Simulation summary

compound & symmetry & system & theory & remark & result & experiment \\
\hline
MgZrPd & P31m & neutral Mg-on-Pd antisite defect (MgPd) (6-fold site), 27 atoms per supercell, pure elements as reference & HSE06 & doubtful: it includes the strain energy of another functional's geometry & formation enthalpy 2.7 eV & - \\
β-MoGe2 & I4/mmm & - & r2SCAN & - & lattice parameter along the a axis 3.319 Å; unit-cell parameter c 8.191 Å & a = 3.313, c = 8.195 Å (β, X-ray diffraction) \\